Compound  Space group  System  Theory  Net moment [μB per atom]
MnIr2Ga  Fm-3m  -  LDA  1.01
Mn2CrGaO6  R3  -  LDA  0.47
Y2ZnMnO6  C2/m  spins alternating (110) planes  PBEsol  0.00
Fe3Co2Pd  P-3m1  -  WC  2.05